Simulation summary

We ran HSE06 on r2SCAN geometries on an H atom (neighbours Zn at 1.67 Å (which has 3 O), Ga at 2.07 Å (5 O), In at 2.26 Å (4 O); nearest O at 2.46 and 2.69 Å) at an O vacancy holding one H (charge -1; as H on metal; the missing O was bonded to 2 In, 1 Ga and 1 Zn; nearest metals Zn at 1.6 Å, Ga at 2.2 Å, In at 2.4 Å, Ga at 3.1 Å and In at 3.3 Å) in glassy InGaZnO4 (remark: such values missed their lab check, which had only other elements; a learned potential made the glass; metals trap two of the electrons, and in HSE06 such forms are almost never as stable as charge +1) and found that its ²H quadrupole coupling constant C_Q is 0.053 MHz and its electric field gradient asymmetry parameter is 0.46.

We ran HSE06 on r2SCAN geometries on an H atom (neighbours Zn at 1.66 Å (which has 4 O), In at 1.81 Å (4 O); nearest O at 2.44 and 2.62 Å) at an O vacancy holding one H (charge -1; as H on metal; the missing O was bonded to 1 In, 1 Ga and 1 Zn; nearest metals In at 2.0 Å, Zn at 2.1 Å, Ga at 2.6 Å, Ga at 3.2 Å and Zn at 3.5 Å) in amorphous In-Ga-Zn oxide (In:Ga:Zn = 1:2:1) (remark: such values missed their lab check, which had only other elements; a learned potential made the glass; metals trap two of the electrons, and in HSE06 such forms are almost never as stable as charge +1; includes a lasting rearrangement of the glass) and found that its ²H quadrupole coupling constant C_Q is 0.091 MHz and its electric field gradient asymmetry parameter is 0.09.

When an H atom (neighbours Zn at 1.59 Å (which has 3 O), Zn at 1.84 Å (4 O); nearest O at 2.75 and 2.89 Å) at an O vacancy holding one H (charge +1; as H on metal; the missing O was bonded to 1 In and 2 Zn; nearest metals Zn at 2.0 Å, Zn at 2.2 Å, In at 2.5 Å, Zn at 3.0 Å and In at 3.1 Å) in amorphous In-Ga-Zn oxide (In:Ga:Zn = 2:1:3) is calculated with DFT (r2SCAN) (remark: such values missed their lab check, which had only other elements; a learned potential made the glass), the ²H quadrupole coupling constant C_Q is 0.060 MHz and the electric field gradient asymmetry parameter is 0.40.

We ran LAK on r2SCAN geometries on an H atom (neighbours In at 1.95 Å (which has 6 O), In at 2.13 Å (5 O); nearest O at 2.51 and 2.93 Å) at an O vacancy holding two H (charge 0; as two H on metals; the missing O was bonded to 1 In and 2 Ga; nearest metals Ga at 1.9 Å, Ga at 2.0 Å, In at 2.2 Å, In at 3.2 Å and Ga at 3.2 Å) in amorphous In-Ga oxide (In:Ga = 1:1) (remark: such values missed their lab check, which had only other elements; a learned potential made the glass) and found that its ²H quadrupole coupling constant C_Q is 0.029 MHz and its electric field gradient asymmetry parameter is 0.80.

We ran HSE06 on r2SCAN geometries on an H atom (of a hydroxyl; nearest O at 0.994 and 1.71 Å; its O has Ga at 1.84 Å (which has 4 O), Zn at 2.15 Å (4 O), In at 2.64 Å (5 O)) at interstitial H (charge -1; as a hydroxyl; nearest metals Ga at 2.3 Å, Zn at 2.6 Å, Ga at 2.7 Å, Zn at 2.9 Å and Zn at 3.3 Å) in a-In–Ga–Zn–O with cation ratio In:Ga:Zn = 1:3:2 (remark: such values missed their lab check, which had only other elements; a learned potential made the glass; metals trap two of the electrons, and in HSE06 such forms are almost never as stable as charge +1) and found that its ²H quadrupole coupling constant C_Q is 0.212 MHz and its electric field gradient asymmetry parameter is 0.14.

When an H atom (neighbours In at 1.81 Å (which has 5 O), Zn at 1.99 Å (4 O); nearest O at 2.52 and 2.71 Å; H at 2.16 Å) at an O vacancy holding two H (charge 0; as two H on metals; the missing O was bonded to 3 In and 1 Zn; nearest metals Zn at 2.1 Å, In at 2.2 Å, In at 2.3 Å, In at 2.5 Å and Zn at 3.1 Å) in a-In–Ga–Zn–O with cation ratio In:Ga:Zn = 4:2:3 is calculated with LAK on r2SCAN geometries (remark: such values missed their lab check, which had only other elements; a learned potential made the glass), the ²H quadrupole coupling constant C_Q is 0.058 MHz and the electric field gradient asymmetry parameter is 0.07.

We ran HSE06 on r2SCAN geometries on an H atom (neighbours Zn at 1.58 Å (which has 4 O), Ga at 1.79 Å (4 O); nearest O at 2.38 and 2.43 Å) at interstitial H (charge -1; as H on metal; nearest metals Zn at 1.6 Å, Ga at 1.8 Å, Ga at 2.7 Å, Ga at 3.4 Å and Ga at 3.4 Å) in a-In–Ga–Zn–O with cation ratio In:Ga:Zn = 1:4:1 (remark: such values missed their lab check, which had only other elements; a learned potential made the glass; usually not the lowest form at this charge) and found that its ²H quadrupole coupling constant C_Q is 0.070 MHz and its electric field gradient asymmetry parameter is 0.37.

We ran LAK on r2SCAN geometries on an H atom (neighbours Zn at 1.67 Å (which has 3 O), Zn at 1.71 Å (3 O); nearest O at 2.94 and 2.95 Å) at an O vacancy holding two H (charge 0; as two H on metals; the missing O was bonded to 1 Ga and 2 Zn; nearest metals Zn at 1.8 Å, Zn at 1.9 Å, Ga at 2.4 Å, Zn at 3.3 Å and Ga at 3.3 Å) in a-In–Ga–Zn–O with cation ratio In:Ga:Zn = 1:1:4 (remark: such values missed their lab check, which had only other elements; a learned potential made the glass) and found that its ²H quadrupole coupling constant C_Q is 0.060 MHz and its electric field gradient asymmetry parameter is 0.43.

We ran LAK on r2SCAN geometries on an H atom (neighbours In at 1.74 Å (which has 4 O); nearest O at 2.37 and 2.60 Å) at interstitial H (charge -1; as H on metal; nearest metals In at 1.7 Å, Zn at 2.4 Å, Zn at 2.4 Å, Zn at 2.5 Å and In at 2.8 Å) in a-In–Ga–Zn–O with cation ratio In:Ga:Zn = 3:1:2 (remark: such values missed their lab check, which had only other elements; a learned potential made the glass; usually not the lowest form at this charge) and found that its ²H quadrupole coupling constant C_Q is 0.060 MHz and its electric field gradient asymmetry parameter is 0.11.

We ran DFT (r2SCAN) on an H atom (neighbours Ga at 1.56 Å (which has 3 O), Zn at 2.20 Å (4 O); nearest O at 2.50 and 2.63 Å) at an O vacancy holding one H (charge -1; as H on metal; the missing O was bonded to 2 Ga and 2 Zn; nearest metals Ga at 1.8 Å, Ga at 2.2 Å, Zn at 2.4 Å, Zn at 2.6 Å and Zn at 2.9 Å) in a-In–Ga–Zn–O with cation ratio In:Ga:Zn = 1:3:6 (remark: such values missed their lab check, which had only other elements; a learned potential made the glass; metals trap two of the electrons, and in HSE06 such forms are almost never as stable as charge +1) and found that its ²H quadrupole coupling constant C_Q is 0.075 MHz and its electric field gradient asymmetry parameter is 0.14.

We ran DFT (r2SCAN) on an H atom (neighbours In at 1.89 Å (which has 4 O), In at 2.06 Å (5 O); nearest O at 2.80 and 2.85 Å) at an O vacancy holding one H (charge +1; as H on metal; the missing O was bonded to 2 In and 1 Zn; nearest metals In at 2.1 Å, In at 2.1 Å, Zn at 2.2 Å, In at 3.2 Å and Zn at 3.2 Å) in amorphous In-Ga-Zn oxide (In:Ga:Zn = 5:1:3) (remark: such values missed their lab check, which had only other elements; a learned potential made the glass) and found that its ²H quadrupole coupling constant C_Q is 0.048 MHz and its electric field gradient asymmetry parameter is 0.26.

When an H atom (neighbours Zn at 1.77 Å (which has 4 O), In at 1.81 Å (5 O); nearest O at 2.45 and 2.52 Å) at interstitial H (charge -1; as H on metal; nearest metals Zn at 1.8 Å, In at 1.8 Å, In at 2.8 Å, Ga at 2.9 Å and In at 3.0 Å) in amorphous In-Ga-Zn oxide (In:Ga:Zn = 4:1:1) is calculated with HSE06 on r2SCAN geometries (remark: such values missed their lab check, which had only other elements; a learned potential made the glass; usually not the lowest form at this charge), the ²H quadrupole coupling constant C_Q is 0.080 MHz and the electric field gradient asymmetry parameter is 0.03.

When an H atom (neighbours Zn at 1.64 Å (which has 3 O), In at 1.89 Å (5 O); nearest O at 2.59 and 2.64 Å) at an O vacancy holding one H (charge -1; as H on metal; the missing O was bonded to 2 In and 2 Zn; nearest metals Zn at 1.8 Å, In at 2.0 Å, In at 2.3 Å, Zn at 2.4 Å and Zn at 3.3 Å) in amorphous In-Zn-O with In:Zn = 1:3 is calculated with LAK on r2SCAN geometries (remark: such values missed their lab check, which had only other elements; a learned potential made the glass; it may ionize in a larger cell; metals trap two of the electrons, and in HSE06 such forms are almost never as stable as charge +1), the ²H quadrupole coupling constant C_Q is 0.078 MHz and the electric field gradient asymmetry parameter is 0.18.

We ran LAK on r2SCAN geometries on an H atom (neighbours Ga at 1.74 Å (which has 4 O), In at 1.95 Å (5 O); nearest O at 2.43 and 2.58 Å) at interstitial H (charge -1; as H on metal; nearest metals Ga at 1.7 Å, In at 2.0 Å, Ga at 3.1 Å, Ga at 3.2 Å and Ga at 3.2 Å) in amorphous In-Ga-O with In:Ga = 1:5 (remark: such values missed their lab check, which had only other elements; a learned potential made the glass; usually not the lowest form at this charge; includes a lasting rearrangement of the glass) and found that its ²H quadrupole coupling constant C_Q is 0.047 MHz and its electric field gradient asymmetry parameter is 0.50.

When an H atom (neighbours Zn at 1.67 Å (which has 3 O), Zn at 1.71 Å (3 O); nearest O at 2.78 and 2.84 Å) at an O vacancy holding one H (charge +1; as H on metal; the missing O was bonded to 1 In, 1 Ga and 2 Zn; nearest metals Zn at 2.0 Å, Zn at 2.0 Å, Ga at 2.2 Å, In at 2.9 Å and Zn at 3.1 Å) in a-In–Ga–Zn–O with cation ratio In:Ga:Zn = 2:1:2 is calculated with LAK on r2SCAN geometries (remark: such values missed their lab check, which had only other elements; a learned potential made the glass; includes a lasting rearrangement of the glass; the sign means little, as η is near 1), the ²H quadrupole coupling constant C_Q is 0.044 MHz and the electric field gradient asymmetry parameter is 0.96.

When an H atom (of a hydroxyl; nearest O at 0.997 and 1.73 Å; its O has Ga at 1.87 Å (which has 4 O), Ga at 2.05 Å (5 O)) at interstitial H (charge +1; as a hydroxyl; nearest metals Ga at 2.2 Å, Ga at 2.5 Å, Ga at 2.7 Å, In at 2.8 Å and Ga at 3.3 Å) in a-In–Ga–Zn–O with cation ratio In:Ga:Zn = 2:2:1 is calculated with HSE06 on r2SCAN geometries (remark: such values missed their lab check, which had only other elements; a learned potential made the glass), the ²H quadrupole coupling constant C_Q is 0.206 MHz and the electric field gradient asymmetry parameter is 0.08.

When an H atom (neighbours Ga at 1.56 Å (which has 3 O), Ga at 1.84 Å (3 O); nearest O at 2.49 and 2.69 Å) at an O vacancy holding two H (charge +2; as one H on metal and a hydroxyl; the missing O was bonded to 3 Ga; nearest metals Ga at 1.8 Å, Ga at 1.9 Å, Ga at 2.2 Å, Ga at 3.4 Å and Ga at 3.7 Å) in amorphous Ga-Zn-O with Ga:Zn = 5:1 is calculated with HSE06 on r2SCAN geometries (remark: such values missed their lab check, which had only other elements; a learned potential made the glass), the ²H quadrupole coupling constant C_Q is 0.106 MHz and the electric field gradient asymmetry parameter is 0.04.

When an H atom (neighbours Zn at 1.54 Å (which has 3 O), Ga at 2.05 Å (5 O); nearest O at 2.33 and 2.46 Å) at interstitial H (charge -1; as H on metal; nearest metals Zn at 1.5 Å, Ga at 2.1 Å, In at 2.6 Å, In at 3.2 Å and Ga at 3.5 Å) in a-In–Ga–Zn–O with cation ratio In:Ga:Zn = 2:1:1 is calculated with DFT (r2SCAN) (remark: such values missed their lab check, which had only other elements; a learned potential made the glass; usually not the lowest form at this charge), the ²H quadrupole coupling constant C_Q is 0.076 MHz and the electric field gradient asymmetry parameter is 0.27.

We ran LAK on r2SCAN geometries on an H atom (of a hydroxyl; nearest O at 0.976 and 2.04 Å; its O has In at 2.15 Å (which has 6 O), In at 2.23 Å (5 O), In at 2.43 Å (5 O)) at interstitial H (charge -1; as a hydroxyl; nearest metals In at 2.6 Å, In at 2.6 Å, Zn at 2.7 Å, In at 2.7 Å and Zn at 2.7 Å) in amorphous In-Zn-O with In:Zn = 1:1 (remark: such values missed their lab check, which had only other elements; a learned potential made the glass; the structure isn't a minimum in HSE06; it may ionize in a larger cell; metals trap two of the electrons, and in HSE06 such forms are almost never as stable as charge +1; includes a lasting rearrangement of the glass) and found that its ²H quadrupole coupling constant C_Q is 0.265 MHz and its electric field gradient asymmetry parameter is 0.04.

When an H atom (of a hydroxyl; nearest O at 0.988 and 1.95 Å; its O has Zn at 2.03 Å (which has 4 O), Zn at 2.07 Å (4 O), In at 2.27 Å (6 O)) at interstitial H (charge +1; as a hydroxyl; nearest metals Zn at 2.2 Å, Zn at 2.5 Å, Zn at 2.5 Å, In at 2.7 Å and Zn at 3.1 Å) in amorphous In-Ga-Zn oxide (In:Ga:Zn = 1:1:2) is calculated with LAK on r2SCAN geometries (remark: such values missed their lab check, which had only other elements; a learned potential made the glass), the ²H quadrupole coupling constant C_Q is 0.230 MHz and the electric field gradient asymmetry parameter is 0.03.

We ran DFT (r2SCAN) on an H atom (neighbours Ga at 1.67 Å (which has 3 O), Zn at 1.70 Å (3 O); nearest O at 2.62 and 2.72 Å) at an O vacancy holding one H (charge -1; as H on metal; the missing O was bonded to 2 Ga and 2 Zn; nearest metals Zn at 1.9 Å, Ga at 2.1 Å, Ga at 2.1 Å, Zn at 2.2 Å and Zn at 3.2 Å) in amorphous Ga-Zn-O with Ga:Zn = 1:1 (remark: such values missed their lab check, which had only other elements; a learned potential made the glass; metals trap two of the electrons, and in HSE06 such forms are almost never as stable as charge +1) and found that its ²H quadrupole coupling constant C_Q is 0.065 MHz and its electric field gradient asymmetry parameter is 0.45.